ordered Zr0.75Ti0.25C (space group Pm-3m, #221) was studied in PET-OMat-S (machine-learned potential), where its energy of formation equals -0.84 eV/atom.